Compound & System & Theory & Aluminum-27 nuclear quadrupole coupling eQV_zz/h [MHz] & net spin within the atom's Voronoi cell [electrons] \\
\hline
aluminum nitride & complex formed by Li on the Al site and Y on the Al site, charge -1, spin 1/2, about Cs symmetry, nucleus: Al with 4 N at 1.84 to 1.91 Å, 4.67 Å from the atom with the most spin, mean of 2 alike & DD-PBE0 on HSE06 geometries & -3.83 & 0.003 \\